Computed values

* elementary step SiH2Cl2* → SiHCl2* + H* on CoSi2(111) (Si termination) with acac pre-adsorbed at 3.4 per nm², 1.49 nm² cell, acac: acetylacetonate: rev-vdW-DF2 (remark: this method missed its lab check on clean surfaces' barriers; the surface itself rearranges; the layer rearranges into a lower form than its reference; an adsorbed state may be short-lived; the layer has a lower arrangement that the search missed; counts from the reactant's rearranged layer; the top may be too high, as its layer is in a higher form than the reactant's) activation barrier from the adsorbed reactant 1.02 eV
* C2H6* → 2 CH3* on Al-terminated NiAl(100): rev-vdW-DF2 (remark: this method missed its lab check) activation barrier from the adsorbed reactant 2.10 eV, energy of the transition state relative to the gas-phase reactant 1.92 eV
* SiFN(CH3)2* → N(CH3)2* + SiF* step on the Ni/Si-terminated NiSi(010) slab (bulk axes ordered b < a < c): r2SCAN+rVV10//rev-vdW-DF2 (remark: the same calculation in rev-vdW-DF2 missed its lab check) activation barrier from the adsorbed reactant 0.35 eV
* the reaction SiCl4* → SiCl3* + Cl* on Si-terminated tetragonal MoSi2(112) precovered with 8.1 Cl per nm², 1.24 nm² cell: RPBE//rev-vdW-DF2 (remark: the surface itself rearranges; the layer has a lower arrangement that the search missed; the saddle has no imaginary mode on a rigid slab; the layer rearranges into a higher form than its reference, and a lower one may exist; may include a further rebuilding of the surface; the saddle is mainly another motion than the bond's breaking; the reactant is unbound in this method, so this means little) activation barrier from the adsorbed reactant 3.71 eV
* elementary step BH2OC(CH3)(CHC(CH3)(O))(ads) → acac(ads) + BH2(ads) on the Ru(0001) surface, acac: acetylacetonate: optB88-vdW//rev-vdW-DF2 (remark: the same calculation in rev-vdW-DF2 missed its lab check; a lower, chelated state may have been missed) activation barrier from the adsorbed reactant 1.01 eV
* CH3OH* → CH2OH* + H* on the Al-terminated Ni2Al3(10-11) surface: rev-vdW-DF2 (remark: this method missed its lab check) activation barrier from the adsorbed reactant 1.37 eV, energy of the transition state relative to the gas-phase reactant 0.44 eV
* *Ir(CH2CHCH2)2 → *Ir(CH2CHCH2)(CH2CHCH) + *H over Ir(100): RPBE//rev-vdW-DF2 activation barrier from the adsorbed reactant 0.38 eV
* the reaction MoCpN(CO)* → MoCpN* + CO* on Mo(110) precovered with 10.7 O per nm², 1.12 nm² cell: r2SCAN+rVV10//rev-vdW-DF2 (remark: the same calculation in rev-vdW-DF2 missed its lab check on clean surfaces' barriers; the layer rearranges into a higher form than its reference, and a lower one may exist; the layer has a lower arrangement that the search missed; the barrier may be far too high, as the path may not begin at the reactant's lowest pose) activation barrier from the adsorbed reactant 1.62 eV
* elementary step SiH4* → SiH3* + H* on the Si termination of TaSi2(10-12) at 7.9 nm⁻² Br precoverage, simulation cell of 1.53 nm² in the surface plane: r2SCAN+rVV10//rev-vdW-DF2 (remark: the same calculation in rev-vdW-DF2 missed its lab check on clean surfaces' barriers; the surface itself rearranges; it may split as it lands; the layer has a lower arrangement that the search missed; the layer rearranges into a higher form than its reference, and a lower one may exist; may include a further rebuilding of the surface; getting through the layer probably has a higher barrier) activation barrier from the adsorbed reactant 1.23 eV
* the reaction RuO3(OH)* → RuO3* + OH* on Al/Ru-terminated RuAl(110): r2SCAN+rVV10//rev-vdW-DF2 (remark: the same calculation in rev-vdW-DF2 missed its lab check; the slab's lower magnetic state isn't used; further bonds break past the saddle) activation barrier from the adsorbed reactant 0.12 eV
* the reaction Hf(CH3O)(MeCp)2(NH2)* → Hf(CH3O)(MeCp)2* + NH2* on Hf/N-terminated HfN(100): r2SCAN+rVV10//rev-vdW-DF2 (remark: the same calculation in rev-vdW-DF2 missed its lab check) activation barrier from the adsorbed reactant 0.69 eV
* the reaction CH3N* → CH3* + N* on Al-terminated D023-ZrAl3(110): rev-vdW-DF2 (remark: this method missed its lab check) activation barrier from the adsorbed reactant 1.66 eV
* the reaction Si2H6* → SiH3SiH2* + H* on Si-terminated IrSi(011) (axes b < a < c) precovered with 8.9 Cl per nm², 1.57 nm² cell: optB88-vdW//rev-vdW-DF2 (remark: the same calculation in rev-vdW-DF2 missed its lab check on clean surfaces' barriers) activation barrier from the adsorbed reactant 0.75 eV, reverse activation barrier from the separately adsorbed products 1.88 eV, energy of the transition state relative to the gas-phase reactant 0.32 eV
* *CHCCHCHCC → *CCCHCHCC + *H over Rh(100): r2SCAN+rVV10//rev-vdW-DF2 (remark: the same calculation in rev-vdW-DF2 missed its lab check) activation barrier from the adsorbed reactant 0.75 eV
* the reaction CH3N(CH)CH* → CH3NCH* + CH* on Pt(111): RPBE//rev-vdW-DF2 activation barrier from the adsorbed reactant 1.04 eV
* reaction Ni(Me-amd)2* → Ni(Me-amd)* + Me-amd* on Ni(111), Me-amd: N,N'-dimethylacetamidinate: rev-vdW-DF2 (remark: this method missed its lab check; the barrier may be too low, as DFT didn't follow the whole path) activation barrier from the adsorbed reactant 0.94 eV, energy of the transition state relative to the gas-phase reactant -2.42 eV
* reaction Mo(CH3C(CH2)(CH3)N)((CH3)3CN)* → Mo((CH3)3CN)* + CH3C(CH2)(CH3)N* on Si-terminated Mo5Si3(110): rev-vdW-DF2 (remark: this method missed its lab check) activation barrier from the adsorbed reactant 1.18 eV
* elementary step CHOH* → COH* + H* on the Si-terminated (210) surface of HfSi (cell with b < c < a): optB88-vdW//rev-vdW-DF2 (remark: the same calculation in rev-vdW-DF2 missed its lab check) activation barrier from the adsorbed reactant 1.18 eV
* the reaction Ti(CH3)Cp2* → TiCp2* + CH3* on Si-terminated TiSi(210) (axes b < c < a): r2SCAN+rVV10//rev-vdW-DF2 (remark: the same calculation in rev-vdW-DF2 missed its lab check; the surface itself rearranges; only an estimate, as no saddle converged) activation barrier from the adsorbed reactant 0.90 eV